compound & case & method & remark & result \\
\hline
Zn at the Σ7 (321)[-111] symmetric tilt grain boundary in fcc Cu & substituting on the most compressed Cu site, one solute atom per 0.96 nm² & DFT-r2SCAN & this method missed its lab check & segregation energy relative to a substitutional site in bulk Cu (negative = favorable segregation) -0.04 eV \\
Ta at the coincidence interface of Cu(111) with bcc Ta(110) & substituting on the most open Cu site, one solute atom per 0.78 nm², matched at 14:10 surface cells, rotated by 10.2°, Ta strained by 3.1% and -2.7% & DFT-r2SCAN & not checked against measurements; an idealized interface, with no sites tried inside the Ta & segregation energy relative to a substitutional site in bulk Cu (negative = favorable segregation) -0.72 eV \\
interfacial S in the Cu(111)/N-TaN(0001) coincidence interface (N-terminated TaN, WC structure type) & substituting on the most compressed Cu site, one solute atom per 0.66 nm², matched at 4:3 surface cells, rotated by 30°, TaN strained by -0.6% and -0.6% & DFT-r2SCAN & not checked against measurements; an idealized interface, with no sites tried inside the TaN & segregation energy relative to a substitutional site in bulk Cu (negative = favorable segregation) -0.05 eV \\
Si at the coincidence interface of Cu(111) with Ta-terminated trigonal Ta2N(0001) & substituting for Cu 1.0 Å from the interface plane, one solute atom per 0.72 nm², matched at 13:9 surface cells, rotated by 13.9°, Ta2N strained by -1.2% and -1.2% & DFT-r2SCAN & not checked against measurements; an idealized interface, with no sites tried inside the Ta2N & segregation energy relative to a substitutional site in bulk Cu (negative = favorable segregation) -0.39 eV \\
W at the coincidence interface of Cu(111) with β-Si3N4(0001) & most stable interstitial site, one solute atom per 0.50 nm², matched at 9:1 surface cells, rotated by 0°, Si3N4 strained by -0.3% and -0.3% & DFT-r2SCAN & not checked against measurements; an idealized interface, with no sites tried inside the Si3N4 & segregation energy relative to a substitutional site in bulk Cu (negative = favorable segregation) 1.21 eV \\
chlorine segregated at the Cu(111)∥C-terminated 3C-SiC(-1-1-1) coincidence interface & substituting for Cu 1.4 Å from the interface plane, one solute atom per 0.72 nm², matched at 13:9 surface cells, rotated by 13.9°, SiC strained by -1.4% and -1.4% & DFT-r2SCAN & not checked against measurements; an idealized interface, with no sites tried inside the SiC & segregation energy relative to a substitutional site in bulk Cu (negative = favorable segregation) -0.32 eV \\
Mn at the coincidence boundary between Cu (111) and hexagonal wurtzite AlN (000-1) terminated by N & one solute atom per 0.72 nm², matched at 13:9 surface cells, rotated by 13.9°, AlN strained by -2.2% and -2.2% & DFT-PBEsol & not checked against measurements; an idealized interface, with no sites tried inside the AlN & E_seg at the most favorable segregation site, relative to a substitutional site in bulk Cu (negative if bound) -0.89 eV \\
tin at the coincidence-lattice interface of copper (111) with the aluminum-terminated (0001) face of α-phase Al2O3 & one solute atom per 0.72 nm², matched at 13:4 surface cells, rotated by 13.9°, Al2O3 strained by -4.2% and -4.2% & RPBE & not checked against measurements; an idealized interface, with no sites tried inside the Al2O3; the cell's two interfaces act on each other across the thin layer & E_seg at the most favorable segregation site, relative to a substitutional site in bulk Cu (negative if bound) -0.67 eV \\
In at the coincidence interface of Cu(111) with O-terminated α-quartz SiO2(0001) & substituting on the most open Cu site, one solute atom per 0.66 nm², matched at 4:1 surface cells, rotated by 0°, SiO2 strained by 2.8% and 2.8% & DFT-r2SCAN & not checked against measurements; an idealized interface, with no sites tried inside the SiO2; the solute relaxes over 1 Å off that site & segregation energy relative to a substitutional site in bulk Cu (negative = favorable segregation) -0.91 eV \\
Sn segregated to the coincidence interface between Cu(111) and Ru(0001) & one solute atom per 0.72 nm², matched at 13:12 surface cells, rotated by 16.1°, Ru strained by -2.7% and -2.7% & DFT-PBEsol & not checked against measurements; an idealized interface, with no sites tried inside the Ru & E_seg at the most favorable segregation site, relative to a substitutional site in bulk Cu (negative if bound) -0.39 eV \\
tin at the coincidence-lattice interface of copper (111) with the nitrogen-terminated (111) face of TiN & one solute atom per 0.66 nm², matched at 4:3 surface cells, rotated by 30°, TiN strained by -2.4% and -2.4% & DFT-PBEsol & not checked against measurements; an idealized interface, with no sites tried inside the TiN & E_seg at the most favorable segregation site, relative to a substitutional site in bulk Cu (negative if bound) 0.02 eV \\